Computed values

WC gives Sr2PbNbO6 [P4/mmm] a calculated band gap of 0.0 eV. PBE gives Bi3SbPO4Cl [Cm] (-1.2% (001) biaxial strain) an energy relative to the unstrained cell of 2.166 meV/atom and a mean in-plane stress, positive in tension of -1.309 GPa.